rhombohedral Al8C7Zr in R-3m, no. 166 by r2SCAN => Al–C nearest-neighbor distance 1.91 Å, Zr–C nearest-neighbor distance 2.37 Å
tetragonal ClI5Tl2Zr in I4mm, no. 107 by r2SCAN+rVV10 => Zr–Cl nearest-neighbor distance 2.41 Å, Zr–I nearest-neighbor distance 2.82 Å, Tl–I nearest-neighbor distance 3.65 Å
cubic N4Ta2Zn in Fd-3m, no. 227 by r2SCAN => Zn–N nearest-neighbor distance 2.05 Å, Ta–N nearest-neighbor distance 2.09 Å
cubic Hf6N8Sc in Fm-3m, no. 225 by r2SCAN => Sc–N nearest-neighbor distance 2.17 Å, Hf–N nearest-neighbor distance 2.24 Å
triclinic MgO8Ru2 in P1, no. 1 by r2SCAN+rVV10 => Ru–O nearest-neighbor distance 1.68 Å, Mg–O nearest-neighbor distance 1.93 Å
rhombohedral Li2NbO6Ta in R3, no. 146 by r2SCAN => Nb–O nearest-neighbor distance 1.89 Å, Ta–O nearest-neighbor distance 1.90 Å, Li–O nearest-neighbor distance 2.03 Å
rhombohedral CuGaSr2 in R3m, no. 160 by r2SCAN+rVV10 => Cu–Ga nearest-neighbor distance 2.52 Å, Sr–Cu nearest-neighbor distance 3.23 Å, Sr–Ga nearest-neighbor distance 3.23 Å
monoclinic Bi4Rh7S4 in C2/m, no. 12 by r2SCAN => Rh–S nearest-neighbor distance 2.32 Å, Rh–Bi nearest-neighbor distance 2.65 Å
LaCo4Zn in P-6m2 by r2SCAN => nearest-neighbour Co–Co distance 2.45 Å, Co–Zn nearest-neighbor distance 2.49 Å, La–Co nearest-neighbor distance 2.95 Å
monoclinic CoTe4Ti in P2/m, no. 10 by r2SCAN+rVV10 => Co–Te nearest-neighbor distance 2.57 Å, Ti–Te nearest-neighbor distance 2.72 Å
Ca5VO6 in C2/m by r2SCAN+U => V–O nearest-neighbor distance 2.28 Å, Ca–O nearest-neighbor distance 2.34 Å
V6Ga2C in I4/mmm by r2SCAN => V–C nearest-neighbor distance 1.98 Å, V–Ga nearest-neighbor distance 2.68 Å
wolframite-type GaO4Ta by r2SCAN => Ta–O nearest-neighbor distance 1.90 Å, Ga–O nearest-neighbor distance 1.95 Å
rhombohedral Au3F12La in R-3c, no. 167 by r2SCAN => Au–F nearest-neighbor distance 1.91 Å, La–F nearest-neighbor distance 2.43 Å
zinc-blende SZn in F-43m, no. 216 by r2SCAN => Zn–S nearest-neighbor distance 2.33 Å
rhombohedral Bi6O12Zr in R-3, no. 148 by r2SCAN => Zr–O nearest-neighbor distance 2.10 Å, Bi–O nearest-neighbor distance 2.16 Å
monoclinic Bi2GaIn in C2/m, no. 12 by r2SCAN+rVV10 => In–Ga nearest-neighbor distance 2.80 Å, Ga–Bi nearest-neighbor distance 2.85 Å
tetragonal Ag2AlGaTe4 in I-4, no. 82 by r2SCAN+rVV10 => Al–Te nearest-neighbor distance 2.62 Å, Ga–Te nearest-neighbor distance 2.63 Å, Ag–Te nearest-neighbor distance 2.77 Å
monoclinic PaS4Sb in C2/m, no. 12 by r2SCAN+rVV10 => Pa–S nearest-neighbor distance 2.60 Å, Sb–S nearest-neighbor distance 2.73 Å
orthorhombic BiIO4 in Pca21, no. 29 by r2SCAN+rVV10 => I–O nearest-neighbor distance 1.83 Å, Bi–O nearest-neighbor distance 2.27 Å
Hg2(AsO4)F in C2/c by r2SCAN => As–O nearest-neighbor distance 1.69 Å, Hg–O nearest-neighbor distance 2.13 Å, Hg–F nearest-neighbor distance 2.42 Å
hexagonal Cl2HU in P63/mmc, no. 194 by r2SCAN+rVV10 => U–H nearest-neighbor distance 2.26 Å, U–Cl nearest-neighbor distance 2.88 Å
trigonal Ni3P2S8 in P-3m1, no. 164 by r2SCAN+rVV10 => P–S nearest-neighbor distance 1.92 Å, Ni–S nearest-neighbor distance 2.21 Å
monoclinic Cl6GaRh in C2, no. 5 by r2SCAN+rVV10 => Rh–Cl nearest-neighbor distance 2.34 Å, Ga–Cl nearest-neighbor distance 2.37 Å
Hg2ZnSe3 in Cc by r2SCAN+rVV10 => Zn–Se nearest-neighbor distance 2.44 Å, Hg–Se nearest-neighbor distance 2.65 Å
cubic BaO3Zr in Pm-3m, no. 221 by r2SCAN => Zr–O nearest-neighbor distance 2.10 Å, Ba–O nearest-neighbor distance 2.97 Å
CaMn8S16 in P-3m1 by r2SCAN+rVV10 => Mn–S nearest-neighbor distance 2.34 Å, Ca–S nearest-neighbor distance 2.79 Å
tetragonal AgAs2In3Se2 in P-4m2, no. 115 by r2SCAN+rVV10 => In–As nearest-neighbor distance 2.62 Å, In–Se nearest-neighbor distance 2.62 Å, Ag–Se nearest-neighbor distance 2.63 Å
tetragonal Nb5S2 in I4/mmm, no. 139 by r2SCAN+rVV10 => Nb–S nearest-neighbor distance 2.52 Å, nearest-neighbour Nb–Nb distance 2.85 Å
tetragonal CuOSeY in P4/nmm, no. 129 by r2SCAN => Y–O nearest-neighbor distance 2.23 Å, Cu–Se nearest-neighbor distance 2.50 Å
triclinic F6FeNb in P-1, no. 2 by r2SCAN+U => Nb–F nearest-neighbor distance 1.97 Å, Fe–F nearest-neighbor distance 2.00 Å
InGa3O6 in Cm by r2SCAN => Ga–O nearest-neighbor distance 1.78 Å, In–O nearest-neighbor distance 2.12 Å